| Formula | Case | Theory | E<sub>surf</sub> [J m-2] |
|---|---|---|---|
| pyrite FeS<sub>2</sub>(100) surface | no spin | DFT (r2SCAN) | 1.19 |